First-principles data

GFN1-xTB (tight binding) gives cubic boron monoarsenide (+1% (001) biaxial strain) an E_strain of 2.574 meV/atom and a direction-averaged in-plane stress σip (positive for tension) of 3.101 GPa.
CHGNet 0.3.0 (machine-learned potential) gives hexagonal B2SiTi3 (#194) (-1.6% (0001) biaxial strain) an E_strain of 3.836 meV/atom and a direction-averaged in-plane stress σip (positive for tension) of -2.630 GPa.